Crystal  Space group  Method  Result
Be₄S₃O  Amm2  HSE  mean bond length at the S site for 4-fold coordination 2.078 angstrom
Sn₂Ag₄SeS₃Te₂  P1  r²SCAN  mean bond length at the S site for 4-fold coordination 2.507 angstrom
Co₃Ag₃Se₅S  Cm  r²SCAN  mean bond length at the S site for 4-fold coordination 2.316 angstrom; mean bond length at the Se site for 4-fold coordination 2.400 angstrom
Y4Te3Se2S2  C2  r²SCAN  mean bond length at the S site for 4-fold coordination 2.781 angstrom; mean bond length at the Se site for 4-fold coordination 2.805 angstrom
Ga₂Li₂Se₃S  C2  HSE  mean bond length at the S site for 4-fold coordination 2.368 angstrom; mean bond length at the Se site for 4-fold coordination 2.480 angstrom
Ag3Co3SeS5  Cm  r²SCAN  mean bond length at the S site for 4-fold coordination 2.291 angstrom; mean bond length at the Se site for 4-fold coordination 2.369 angstrom
SnCdAg₂Se₃S  Pm  r²SCAN  mean bond length at the S site for 4-fold coordination 2.595 angstrom; mean bond length at the Se site for 4-fold coordination 2.622 angstrom
Al₂Cu₂SeS₃  C2  HSE  mean bond length at the S site for 4-fold coordination 2.302 angstrom
Zn₄Hg₂TeSSe₄  C2  HSE  mean bond length at the S site for 4-fold coordination 2.484 angstrom; mean bond length at the Te site for 4-fold coordination 2.697 angstrom